Computed values

intermetallic Zr3Ga5 (space group #63), substitutional Li on the Ga site (Li_Ga) (site 1 of 3), 1 in every 20 substituted
functional: r²SCAN+SOC
remark: doubtful: it includes the strain energy of another functional's geometry
substitution energy E_sub: 0.65 eV

Mn2Fe4Co (space group R3m), (11-20) surface, 3.6 Å film
functional: MEAM (force field)
γ_surf: 2.10 J/m2

intermetallic Cd2Hf2Pt3 (space group #8)
functional: GGA-PBEsol
remark: doubtful: it relaxed to a cell whose proportions differ from the given one's by over 8%
electronic density of states near the Fermi level (within about 0.4 eV): 0.479 states/eV per atom

intermetallic Ir5Co9 (space group #156), substitutional Au on the Ir site (Au_Ir) (site 3 of 5), doped with 6.67% gold
functional: GGA-PBEsol
electronic density of states near the Fermi level (within about 0.4 eV): 1.194 states/eV per atom
degree of spin polarisation around EF: -11.27 %
net μ_spin per cell: 46.63 μB
maximum site-projected spin moment: 1.759 μB

Cu3AsSe4 (space group #215), substitutional Sb on the As site (Sb_As), 1 in every 8 substituted
functional: r²SCAN
substitution energy E_sub: -0.34 eV

Zr2PdSi2 (zirconium palladium silicide) (space group #71), neutral Pd antisite on the Si site (Pd_Si), 35-atom cell, chemical potentials of the pure elements
functional: GGA-PBEsol
E_f: 1.35 eV

intermetallic LaYRuCu (110) (space group #216), 7.3 Å thick film
functional: HSE
remark: doubtful: it includes the strain energy of another functional's geometry
γ_surf: 1.07 J/m2

LaBiIn2O6 (lanthanum bismuth indium oxide) (space group #31)
functional: GGA-PBEsol
formation energy per atom: -2.04 eV/atom

CaLaS2, (110) film, about 12 Å thick ({100} on the underlying cubic axes)
functional: HSEsol
electronic density of states near the Fermi level (within about 0.2 eV): 0.265 states/eV per atom

Fe6Ga2B (space group P-62m)
functional: GGA-PBEsol
electronic density of states near the Fermi level (within about 0.4 eV): 0.754 states/eV per atom
degree of spin polarisation around EF: -32.30 %
maximum site-projected spin moment: 2.284 μB
E_MCA (positive: easy axis, negative: easy plane): -0.072 meV per atom
MAE per unit volume (positive for easy-axis anisotropy): -1.053 MJ/m³
orbital moment of the most magnetic element: 0.057 μB

Rb2Li2ZrTe4 (rubidium lithium zirconium telluride) (space group #5), neutral vacant Li site (Va_Li) (site 2 of 2), 36 atoms per supercell
functional: r²SCAN+D3(BJ)
remark: doubtful: the moment doesn't fit the electron count, so bands are partly filled on this k-mesh
net μ_spin per cell: 0.500 μB
maximum site-projected spin moment: 0.062 μB

TiMnO4 (space group P21/c), N substituting for O (next to 1 Mn and 2 Ti), 1 in 24
functional: GGA-PBEsol
net μ_spin per cell: 1 μB
maximum site-projected spin moment: 2.361 μB

CuInAl4O8 (copper indium aluminum oxide) (space group #216)
functional: HISS
theoretical E_LUMO − E_HOMO: 2.615 eV

Y3CuZn2 (space group P4/mmm), (110) surface, 9.8 Å film
functional: WC
theoretical bandgap energy: 0.00 eV

intermetallic Au2Sn3 (0001) (space group #194), 13.1 Å thick film
functional: rev-vdW-DF2
work function: 4.27 eV

GaAl4P4As (space group #82), substitutional Si on the P site (Si_P), 1 in every 16 substituted
functional: PET-OMat-S (machine-learned potential)
substitution energy E_sub: 2.06 eV

Ti5B6 (titanium boride) (space group #65), substitutional Nb on the Ti site (Nb_Ti) (site 3 of 3), 1 in every 20 substituted
functional: GGA-PBEsol
remark: doubtful: the average over energy may be far from the value at the Fermi level itself, and can even change the other way
electronic density of states near the Fermi level (within about 0.4 eV): 0.459 states/eV per atom

intermetallic Rh2AgZn3 (010) (space group #65), 6.3 Å thick film
functional: rev-vdW-DF2
work function: 5.02 eV

TaW2Mo (space group F-43m), (110) surface, 9.0 Å film
functional: HISS+SOC
work function: 4.85 eV

molybdenum monoboride (space group #15), substitutional Pt on the Mo site (Pt_Mo), 1 in every 14 substituted
functional: r²SCAN
unit-cell edge length a: 3.162 angstrom
b-axis lattice constant: 8.498 angstrom
c lattice constant: 3.079 angstrom
average distance from the dopant site to its 7 nearest neighbors: 2.371 angstrom
volumetric strain based on volume per atom: 0.426 %

intermetallic Rh2Pd (space group #164)
functional: r²SCAN
electronic density of states near the Fermi level (within about 0.2 eV): 1.579 states/eV per atom
average electron speed at the Fermi level: 3.671 10⁵ m/s

Cd2ZnS2Te (100) (space group #44), 6.2 Å thick film
functional: sX-LDA
remark: doubtful: the cells may differ in a second way, such as a distortion that only some of them made, so their differences needn't come from the stated change
E_vac − E_VBM: 6.00 eV

NbVMnSe4 (niobium vanadium manganese selenide) (space group #1), substitutional Te on the Se site (Te_Se) (next to 1 Mn, 1 Nb and 2 V), 1 in every 16 substituted
functional: GGA-PBEsol
electronic density of states near the Fermi level (within about 0.4 eV): 0.572 states/eV per atom
degree of spin polarisation around EF: 1.44 %
net μ_spin per cell: 0.591 μB
maximum site-projected spin moment: 3.672 μB

bixbyite lanthanum(III) oxide, substitutional W on the La site (W_La) (site 1 of 2), 1 in every 16 substituted
functional: DD-r²SCANH
remark: doubtful: differences from other cells or methods may come from unequal k-meshes, smearings or other settings
maximum site-projected spin moment: 1.836 μB